Computed values

TeAsBr (space group P6<sub>3</sub>mc, #186); DFT-LDA; heat of formation -0.39 eV per atom
HgSiF<sub>6</sub> (space group R-3, #148); HSE06+BSE; electron–hole binding energy of the lowest direct excitonic state 1.818 eV; refractive index at λ = 589 nm from the Bethe–Salpeter equation 1.602
Pt<sub>2</sub>CoAl<sub>3</sub> (space group P4/mmm, #123), ε_[110] = -1.5%, uniaxial; DFT-LDA; near-Fermi-level density of states (DOS, window half-width ≈ 0.2 eV) 0.474 states/eV per atom
Cd<sub>6</sub>ZnS<sub>7</sub> (space group R3m, #160); Stillinger-Weber (force field); bulk modulus K 66 GPa
YGa<sub>2</sub>Ge<sub>2</sub> (space group I4/mmm, #139); DFT (PBEsol); average volume per atom 19.9 A^3/atom
Rh<sub>2</sub>Cl<sub>2</sub>I<sub>3</sub>Br (space group P1, #1); r2SCAN+D3(BJ) (remark: doubtful); direction-averaged hole mass m<sub>h</sub> (harmonic mean) 2.389 mₑ
FeNi3Al4 (space group P4/mmm), +2.4% biaxial strain in the (100) plane; EAM (force field); energy difference ΔE with respect to the unstrained lattice 2.264 meV/atom; average of the two in-plane principal stresses (tension taken as positive) 1.015 GPa
Ca2RuGaN (space group P4/mmm); PET-OMat-S (machine-learned potential) (remark: without LO-TO splitting); ω<sub>max</sub>(Γ) 668 cm-1
Ca2Au (space group Cmce), +1% uniaxial strain along [100]; DFT (PBEsol) (remark: without LO-TO splitting); ω<sub>max</sub>(Γ) 179 cm-1
VF<sub>5</sub> (space group P4/n, #85), 6 GPa; HSE06+D3; a-axis lattice constant 5.709 Å; crystal density 3.578 g/cm^3; longest F bond length in the first coordination shell 1.722 Å
Mn<sub>2</sub>C (space group I4/mcm, #140); DFT (PBEsol); net magnetic moment μ 0.19 μB per atom
Al<sub>2</sub>BP<sub>3</sub> (space group Imm2, #44), +1.5% (001) biaxial strain; DD-r2SCANH; computed energy gap 1.63 eV
Na<sub>2</sub>AgAsSe<sub>4</sub> (space group I-4, #82); rev-vdW-DF2; computed energy gap 0.67 eV
Sr<sub>2</sub>Ti<sub>2</sub>SnO<sub>8</sub> (space group C2/m, #12); DFT (PBEsol) (remark: doubtful); direction-averaged hole mass m<sub>h</sub> (harmonic mean) 1.732 mₑ
Sn<sub>2</sub>TeSe<sub>5</sub>S (space group Cm, #8); HSE06+D3(BJ); direction-averaged hole mass m<sub>h</sub> (harmonic mean) 0.431 mₑ; shear modulus (VRH average) 20.85 GPa; Young's modulus (Voigt–Reuss–Hill average) 52.81 GPa; frequency of the highest optical mode at Γ in the computed cell 293.4 cm-1; Sn<sub>2</sub>TeS<sub>6</sub>–Sn<sub>2</sub>TeSe<sub>6</sub> mixing energy (P-31m endmembers as reference) 1.816 meV/atom; Poisson's ratio (Voigt–Reuss–Hill average) 0.267
CsK4CuO2Se (space group P4/mmm); HISS; computed lowest direct bandgap 3.132 eV